Computed values

Compound & Symmetry & Functional & Result \\
\hline
4H-carborundum & P6$_3$mc, #186 & PBEsol, with HSE06's band energies & weighted electron mobility, the mobility times the density-of-states mass to the power 3/2 820 cm²/(V s); electron mobility along c 1400 cm²/(V s) \\
tetragonal ordered Cd$_{0.75}$Zn$_{0.25}$Te & I$\bar{4}$2m, #121 & PBEsol, with HSE06's band energies & weighted electron mobility, the mobility times the density-of-states mass to the power 3/2 51 cm²/(V s); weighted hole mobility, the mobility times the density-of-states mass to the power 3/2 67 cm²/(V s); hole mobility in the basal plane, where the crystal is tetragonal, trigonal or hexagonal 140 cm²/(V s); electron mobility along c, where the crystal is tetragonal, trigonal or hexagonal 1400 cm²/(V s); ambipolar mobility 256 cm²/(V s) \\
SmBi3O6 & R3 & PBEsol, with HSE06's band energies & weighted electron mobility, the mobility times the density-of-states mass to the power 3/2 86 cm²/(V s); electron mobility along c, where the crystal is tetragonal, trigonal or hexagonal 10 cm²/(V s) \\
delafossite AgInO2 & R-3m & PBEsol, with HSE06's band energies & weighted electron mobility, the mobility times the density-of-states mass to the power 3/2 72 cm²/(V s); electron mobility along c 470 cm²/(V s) \\